| crystal | symmetry | case | method | remark | result |
|---|---|---|---|---|---|
| 2H-WSe2:S (P63/mmc, [S] = 3.2×10²⁰ cm⁻³, 1% of Se sites) | - | neutral dopants periodically arranged in the layered bulk, cell fixed to the undoped r2SCAN+rVV10 one, spin-orbit interaction omitted | LAK on r2SCAN+rVV10 geometries | not checked against measurements | impurity scattering potential for electrons (rms matrix element times cell volume) at q = 0.76 Å⁻¹ and 0.01 eV from the conduction band edge 2 eV Å³ |
| H-covered Ge(001)-2×1 | - | reaction SiHCl3(g) + H* → SiHCl2* + HCl(g) (exchange with a surface group; the two bonds swap partners) at a surface Ge atom, 2.56 nm² cell | r2SCAN+rVV10 | - | ZPE shift of the forward reaction barrier, from the adsorbed state -0.08 eV; ΔE_ZPE of the TS with respect to the separated reactants -0.06 eV; zero-point vibrational energy (ZPVE) correction to the adsorption energy of the reactant before it reacts 0.02 eV; ZPE(separated products) − ZPE(separated reactants) -0.05 eV |
| AlN (wurtzite), Li content 12.5% and P content 12.5% of cation sites | - | fully relaxed, one Al36Li6P6N48 SQS, lowest unconstrained polarization switching pathway found for 48 f.u. | HSE06 on r2SCAN+rVV10 geometries | not checked against measurements | barrier height for polarization switching 43.1 meV per formula unit |
| a free-standing (101) film of 8 cation layers cut from polar orthorhombic (Pca21) ZrO2 | - | polar axis c, 1×2 cell, with 3 × (F⁻ added on the positive face and O replaced by F on the negative face) per 74 Å² cell | LDA on r2SCAN+rVV10 geometries | not checked against measurements | E_vac at the face with positive polarisation charge referenced to E_vac at the face with negative polarisation charge 0.11 eV |
| gold | Fm-3m, no. 225 | B–vacancy complex | r²SCAN | not checked against measurements | log₁₀(N_vac/N_host) for a trapped B fraction of 0.5 at T = 100 °C -3.1; log₁₀(N_vac/N_host) for a trapped B fraction of 0.5 at T = 400 °C -2.0; log₁₀(N_vac/N_host) for a trapped B fraction of 0.5 at T = 800 °C -1.6 |
| clean β-Ga2O3 (010) surface | - | ordered monolayer of the thiol C10H5F17S (R-SH → RS* + H*, R = 1H,1H,2H,2H-perfluorodecyl, H* on a surface anion), 1.46 molecules/nm², 1 per cell | rev-vdW-DF2 | this kind of calculation missed its lab check | height of the monolayer's topmost atom above that of the uncoated surface, excluding hydrogen atoms 7.4 Å |
| Sn in place of one Si atom 5.1 Å below the Si-terminated C49-TiSi2(021) surface | - | axes a < c < b | rev-vdW-DF2 | the real surface would probably be partly covered by its own adatoms | perpendicular height of tin measured from the outermost atoms of the clean surface -5.05 Å; Sn displacement from the ideal lattice site 0.05 Å; shortest Sn–Si distance 2.65 Å; shortest Sn–Ti distance 2.72 Å; Sn Bader charge -0.21 e; max. host atom displacement 0.17 Å |
| reaction MoCp(CO)2(NO)* + O* → Mo(CO)2(NO)* + cyclo[CH(O)CHCHCHCH]* on Mo(110) precovered with 11.4 O per nm² | - | A = 1.75 nm² | harmonic transition-state theory on RPBE//rev-vdW-DF2 | the layer rearranges into a higher form than its reference, and a lower one may exist; the layer rearranges into a lower form than its reference; the layer has a lower arrangement that the search missed; the path's real top is probably higher; only an estimate, as no saddle converged; may be too fast, as any rise to the separated fragments isn't counted | lg(kf/s⁻¹) at 200 °C, site-normalised, unit coverages -26.7; lg(kf/s⁻¹) at 300 °C, site-normalised, unit coverages -19.6; lg(kf/s⁻¹) at 400 °C, site-normalised, unit coverages -14.5 |
| 3C-carborundum | - | boron-for-silicon substitution complexed with a boron-for-silicon substitution, 3C polytype, charge -1, spin 1/2, about Cs symmetry, nucleus: C with 1 B at 1.65 Å and 3 Si at 1.90 to 1.91 Å, 3.14 Å from the atom with the most spin, mean of 2 alike | HSE06 | - | smallest-magnitude principal component of the carbon-13 HFC tensor 5.89 MHz; intermediate-magnitude principal value of the ¹³C hyperfine tensor 6.16 MHz; principal ¹³C hyperfine coupling constant of largest magnitude 15.3 MHz; core contribution to A_iso(¹³C) -2.94 MHz |
| MgO | Fm-3m | recoiling Mg atom, bonded to 6 O, 184-atom cell at 0 K, kicked along [-1 -0.88 -0.23], 42° from pointing at a bonded neighbour, on a line that passes 0.6 Å from the Mg atom 2.9 Å ahead, one trajectory after a recoil of 74 eV | r²SCAN | not checked against measurements; may depend on the cell's size, as an interstitial ended nearer an image of its vacancy | E_stored (relaxed defect configuration) 10.02 eV |
| clean (0001) face of hexagonal-phase La2O3 | - | reaction La* + 3 Htfac(g) → La vacancy holding 3 H + La(tfac)3(g) (tfac = trifluoroacetylacetonate) at a top La atom (originally bonded to 6 O), cell area 1.20 nm² | rev-vdW-DF2//r2SCAN+rVV10 | r2SCAN+rVV10 missed its lab check on which materials etch | energy of the overall reaction per atom removed -1.85 eV |
| the reaction SiH3N(CH3)2* → N(CH3)2* + SiH3* on Co/Si-terminated CoSi(100) precovered with 13.7 Si per nm² | - | 1.17 nm² cell | rev-vdW-DF2 | this method missed its lab check on clean surfaces' barriers | activation energy from the adsorbed reactant 0.43 eV; Ea,app (from the gas-phase reactant) -0.53 eV |